Calculated properties

HfSe3 (P21/m), Nb substituting for Se (site 1 of 3), 1 in 24; HSE06+D3(BJ); calculated electronic gap between occupied and empty levels: 0.000 eV